The (110) surface of WMo6 (C2/m) (4.3 Å film) was studied in DFT (PBE), where its surface energy equals 2.93 J m⁻².
α-quartz SiO2(0001) surface (d_slab = 5.5 Å) was studied in PW91 (remark: doubtful: it includes the strain energy of another functional's geometry), where its surface energy equals 2.32 J m⁻². Measurements on SiO2 (quartz, P3121) find a mean surface energy of 0.78 J/m² (powder).
The (100) surface of η2-AlCu (C2/m) (11.0 Å film) was studied in DFT (PBE), where its surface energy equals 1.48 J m⁻².
The (11-20) surface of WC-type MoN (P-6m2) (4.3 Å film) was studied in DFT-LDA (remark: doubtful: it includes the strain energy of another functional's geometry), where its surface energy equals 2.54 J m⁻².
InScN2(11-20) surface (P3m1, #156) (d_slab = 3.5 Å) was studied in DFT (PBEsol), where its surface energy equals 1.41 J m⁻².
Within SevenNet-0+D3(BJ) (machine-learned potential), the (11-20) surface of CdZnSeTe (R3m) (6.6 Å film) is found to have a surface energy of 0.44 J m⁻².
Within DFT (PBEsol), the (111) surface of Zr3Al (Pm-3m) (5.1 Å film) (remark: doubtful: it includes the strain energy of another functional's geometry) is found to have a surface energy of 1.82 J m⁻².
The (110) surface of SrHf5 (P2/m) (8.3 Å film) was studied in DFT (PBEsol), where its surface energy equals 1.25 J m⁻².
ZrPtGe2(100) surface (Pmn21, #31) (d_slab = 8.1 Å) was studied in DFT-LDA (remark: doubtful: it includes the strain energy of another functional's geometry), where its surface energy equals 1.58 J m⁻².
InBr(010) surface (Cmcm, #63) (d_slab = 18.1 Å) was studied in r2SCAN meta-GGA (remark: doubtful: it includes the strain energy of another functional's geometry), where its surface energy equals 0.09 J m⁻².
Within WC, PtNiSi2(110) surface (P4mm, #99) (d_slab = 6.9 Å) (remark: doubtful: it includes the strain energy of another functional's geometry) is found to have a surface energy of 1.10 J m⁻².
rock-salt BaTe(110) surface (Fm-3m, #225) (d_slab = 7.5 Å) was studied in PET-MAD-S 1.6 (machine-learned potential), where its surface energy equals 0.62 J m⁻².
D03 Fe3Al(110) surface (d_slab = 6.0 Å) was studied in r2SCAN meta-GGA (remark: doubtful: it includes the strain energy of another functional's geometry), where its surface energy equals 2.13 J m⁻².
tetragonal SrTiO3(100) surface (d_slab = 8.2 Å) was studied in DFT-LDA, where its surface energy equals 1.37 J m⁻².
Within MACE-MPA-0 (machine-learned potential), Cu2InAlO4(10-10) surface (P-3m1, #164) (d_slab = 13.3 Å) is found to have a surface energy of 0.37 J m⁻².
Within r2SCAN meta-GGA, NbSi2C3(11-20) surface (P3m1, #156) (d_slab = 4.7 Å) (remark: doubtful: it includes the strain energy of another functional's geometry) is found to have a surface energy of 2.21 J m⁻².
Mo2C(001) surface (Pbcn, #60) (d_slab = 5.2 Å) was studied in DFT (PBE), where its surface energy equals 2.83 J m⁻².
Within DFT (PBEsol), the (100) surface of BaCdAsF (P4/nmm) (4.4 Å film) is found to have a surface energy of 0.63 J m⁻².
LiFeP(100) surface (P4/nmm, #129) (d_slab = 9.2 Å) was studied in SevenNet-0 (machine-learned potential), where its surface energy equals 1.12 J m⁻².
Within DFT-LDA, KZn2Ga2(100) surface (P4/nmm, #129) (d_slab = 4.4 Å) is found to have a surface energy of 0.74 J m⁻².
The (001) surface of rock-salt HfN (Fm-3m) (13.6 Å film) was studied in RPBE (remark: doubtful: it includes the strain energy of another functional's geometry), where its surface energy equals 1.34 J m⁻².
Within SevenNet-l3i5 (machine-learned potential), K4HfCS6(010) surface (Imm2, #44) (d_slab = 5.7 Å) is found to have a surface energy of 0.26 J m⁻².
Within MACE-MPA-0 (machine-learned potential), L21 MnFe2Si(110) surface (d_slab = 7.7 Å) is found to have a surface energy of 2.19 J m⁻².
fcc Pd(111) surface (d_slab = 18.2 Å) was studied in r2SCAN meta-GGA (remark: doubtful: it includes the strain energy of another functional's geometry), where its surface energy equals 1.47 J m⁻². As measured, Pd (fcc, Fm-3m) has a mean surface energy of 2.1 J/m².